Calculated properties

With r²SCAN, we obtain for a freestanding (10$\bar{1}$1) thin film (t = 2.95 nm) of hexagonal Re (P6$_3$/mmc) (28 atomic layers, both faces Re-terminated and cut 0.35 Å above the next layer, 300 K, current along [1-210], by projection on atomic spheres) a fraction of the ballistic conductance carried by surface states (more than 75% of their weight within 5 Å of the surface) of 9 %.